1. an O vacancy with added N near the interface of amorphous HfO2 on amorphous InGaZn4O7, 2.7 Å into the amorphous InGaZn4O7 from interface 1: HISS (remark: one site in one model; includes a wider rearrangement of the stack; a lower structure may be missing; not checked against measurements) energy released on binding a free N atom, with the defect in charge state +2 both before and after 2.01 eV, Eb(N) at EF = EV of a-InGaZn4O7 (vs. free N atom, Eb > 0 means bound) 3.96 eV, E_bind of N (isolated-atom reference, positive = stable against loss of the atom), EF at mid-gap of amorphous InGaZn4O7 2.26 eV, detachment energy of nitrogen as a free atom when the Fermi level lies at the conduction band edge of amorphous InGaZn4O7 4.95 eV
2. N-decorated O vacancy near the interface of amorphous Al2O3 on amorphous InGaZn4O7, 0.1 Å into the amorphous Al2O3 from interface 1: r²SCAN (remark: one site in one model; a nearby site is lower; a lower state of another sort isn't counted; a lower structure may be missing; not checked against measurements) detachment energy of nitrogen as a free atom when the Fermi level lies at the conduction band edge of amorphous InGaZn4O7 4.68 eV
3. O vacancy with added N near the interface of SiO2 on Si0.5Ge0.5(001) strained to Si, 0.3 Å into the Si0.5Ge0.5 from interface 1: HSE06 (remark: one site in one model; not checked against measurements) energy released on binding a free N atom, with the defect in charge state 0 both before and after 5.63 eV, energy gain upon attaching an isolated nitrogen atom with the electron chemical potential at the VBM of Si0.5Ge0.5 5.81 eV, energy gain on capture of a neutral N atom from vacuum (Fermi level at the centre of the Si0.5Ge0.5 gap, positive if exothermic) 6.18 eV, N removal energy referenced to the free atom at EF = Ev + Eg of Si0.5Ge0.5 (positive if bound) 6.55 eV
4. an O vacancy with added N near the interface of amorphous HfO2 on monolayer WSe2, 2.0 Å into the amorphous HfO2 from interface 1: r2SCAN+rVV10 (remark: one site in one model; includes a wider rearrangement of the stack; not checked against measurements) energy released on binding a free N atom, with the defect in charge state +1 both before and after 5.23 eV
5. O vacancy–N complex near the amorphous Al2O3/bixbyite In2O3(001) interface, 7.3 Å into the bixbyite In2O3 from interface 1: HISS (remark: one site in one model; not checked against measurements) energy released on binding a free N atom, with the defect in charge state +2 both before and after 1.49 eV, energy released on binding a free N atom, with the defect in charge state +1 both before and after 2.54 eV, energy released on binding a free N atom, with the defect in charge state 0 both before and after 4.07 eV, N binding energy relative to the gas-phase atom (positive when bound, EF midway between the VBM and CBM of bixbyite In2O3) 1.49 eV, Eb vs. free N atom (EF = Ec of bixbyite In2O3, > 0 if bound) 5.08 eV
6. N-decorated O vacancy near the interface of amorphous Al2O3 on amorphous In3GaZn2O8, 6.7 Å into the amorphous In3GaZn2O8 from interface 2: HISS (remark: one site in one model; not checked against measurements) energy released on binding a free N atom, with the defect in charge state 0 both before and after 2.67 eV
7. N-decorated O vacancy near the interface of amorphous SiO2 on amorphous InGaZnO4, 6.4 Å into the amorphous InGaZnO4 from interface 1: r²SCAN (remark: one site in one model; includes a wider rearrangement of the stack; not checked against measurements) energy released on binding a free N atom, with the defect in charge state +1 both before and after 3.79 eV
8. an O vacancy with added N near the interface of amorphous HfO2 on amorphous InGa3Zn2O8, 6.3 Å into the amorphous InGa3Zn2O8 from interface 1: HSE06 (remark: one site in one model; a nearby site is lower; a lower state of another sort isn't counted; a lower structure may be missing; not checked against measurements) Eb(N) at EF = EV of a-InGa3Zn2O8 (vs. free N atom, Eb > 0 means bound) 1.61 eV, E_bind of N (isolated-atom reference, positive = stable against loss of the atom), EF at mid-gap of amorphous InGa3Zn2O8 3.04 eV
9. an O vacancy with added N near the interface of amorphous HfO2 on amorphous In3GaZn2O8, 6.4 Å into the amorphous In3GaZn2O8 from interface 1: r²SCAN (remark: one site in one model; a lower structure may be missing; includes a wider rearrangement of the stack; not checked against measurements) energy released on binding a free N atom, with the defect in charge state +2 both before and after 1.66 eV, Eb(N) at EF = EV of a-In3GaZn2O8 (vs. free N atom, Eb > 0 means bound) 2.00 eV, E_bind of N (isolated-atom reference, positive = stable against loss of the atom), EF at mid-gap of amorphous In3GaZn2O8 1.66 eV
10. N-decorated O vacancy near the interface of amorphous HfO2 on amorphous In2O3, 0.0 Å into the amorphous HfO2 from interface 1: HSE06 (remark: one site in one model; a lower structure may be missing; not checked against measurements) detachment energy of nitrogen as a free atom when the Fermi level lies at the conduction band edge of amorphous In2O3 2.96 eV
11. an O vacancy with added N near the interface of orthorhombic Hf0.5Zr0.5O2(100) on amorphous SiO2, 0.3 Å into the orthorhombic Hf0.5Zr0.5O2 from interface 1: r²SCAN (remark: one site in one model; not checked against measurements) energy released on binding a free N atom, with the defect in charge state 0 both before and after 5.23 eV, energy released on binding a free N atom, with the defect in charge state -1 both before and after 8.01 eV, binding energy (positive if bound) relative to a free N atom (Fermi level at mid-gap of orthorhombic Hf0.5Zr0.5O2) 4.43 eV, binding energy (positive if bound) relative to a free N atom (Fermi level at the CBM of orthorhombic Hf0.5Zr0.5O2) 7.83 eV
12. N-decorated O vacancy near the interface of amorphous Al2O3 on amorphous InGaZnO4, 5.1 Å into the amorphous Al2O3 from interface 1: HSE06 (remark: one site in one model; a nearby site is lower; a lower state of another sort isn't counted; a lower structure may be missing; not checked against measurements) Eb(N) at EF = EV of a-InGaZnO4 (vs. free N atom, Eb > 0 means bound) 0.74 eV, E_bind of N (isolated-atom reference, positive = stable against loss of the atom), EF at mid-gap of amorphous InGaZnO4 2.05 eV, detachment energy of nitrogen as a free atom when the Fermi level lies at the conduction band edge of amorphous InGaZnO4 4.84 eV
13. N-decorated O vacancy near the interface of amorphous Al2O3 on amorphous InGa3Zn2O8, 0.7 Å into the amorphous Al2O3 from interface 1: HISS (remark: one site in one model; includes a wider rearrangement of the stack; not checked against measurements) energy released on binding a free N atom, with the defect in charge state +1 both before and after 4.75 eV
14. O vacancy with added N near the interface of SiO2 on Si3N4, 0.2 Å into the amorphous Si3N4 from interface 1: HISS (remark: one site in one model; the carrier is trapped on other atoms nearby; not checked against measurements) energy released on binding a free N atom, with the defect in charge state -1 both before and after 7.23 eV, detachment energy of nitrogen as a free atom when the Fermi level lies at the conduction band edge of amorphous Si3N4 7.23 eV
15. an O vacancy with added N near the interface of amorphous Al2O3 on amorphous SiO2, 0.6 Å into the amorphous Al2O3 from interface 1: r²SCAN (remark: one site in one model; an unsure charge correction; not checked against measurements) energy released on binding a free N atom, with the defect in charge state +1 both before and after 4.31 eV